compound; space group; system; lab value; method; remark; result
Cs₄MgCl₆; R3̄c; -; -; r2SCAN; -; net moment 0.00 μB per atom
DyPd₄As₃; P4/mmm; -; -; r2SCAN; -; "density 9.45 g/cm³; energy above competing phases 88 meV/atom; states at Fermi level 0.45 per eV per atom"
La3RuSn; Pm; -; -; r2SCAN; the magnetic order is undecided; net moment 0.09 μB per atom
YNi2B2; C2/c; -; -; r2SCAN; -; energy of formation -0.59 eV per atom
ScGaO₃; C2/m; -; -; r2SCAN, without spin-orbit coupling, over all directions; -; mean electron mass 0.49 electron masses
KLi₂SbS₄(101) surface; I4̄2m; -; -; DD-RSH-CAM, as a correction to r2SCAN+rVV10; about 1.4 eV more on a face of like energy; "ionisation energy by DD-RSH-CAM 6.24 eV; electron affinity by DD-RSH-CAM 1.93 eV"
La₂S₃(100) surface; Pnma; -; -; r2SCAN+rVV10; -; surface energy 0.66 J/m²
CdSnSbP; Cc; Pd on Sn's site; -; r2SCAN+rVV10, against HSE06's band edges; -; "defect's acceptor level, above the valence-band top 0.32 eV; defect's deepest level, from the nearer band edge 0.26 eV"
Ag₂GeSe₂S; Cmc2₁; -; -; a search for surface states (r2SCAN+rVV10); -; "computed reach of empty surface states into the gap 0.00 eV; computed reach of filled surface states into the gap 0.00 eV; computed part of the gap that surface states fill 0.00 eV"
Cu2SBr; I-42d; (102) surface; -; r2SCAN+rVV10; -; work function 5.77 eV
TiW₂Re; F4̄3m; -; -; r2SCAN; -; "shear modulus 122 GPa; Young's modulus 320 GPa"
Co2VGa; Fm-3m; (110) surface; -; r2SCAN; -; surface energy 2.47 J/m²
PdPt2Sb2; R-3m; -; -; r2SCAN+rVV10; -; bulk modulus 144 GPa
Ag₂TiO₃; C2/c; -; -; an optimally tuned hybrid (PBE-based, with a spin-orbit correction); -; computed excess of the least direct gap over the band gap, by the optimally tuned hybrid 0.05 eV
PaCu₂Ga₂; P4/nmm; -; -; r2SCAN; -; "shear modulus 57 GPa; Young's modulus 149 GPa"
6-MnP₄; P1̄; -; band gap = 0.54 eV (triclinic 6-layer (6L), single crystal, 300 to 420 K, thermal gap, twice the resistivity activation energy, resistivity vs temperature); HSE06; -; computed least direct gap 1.71 eV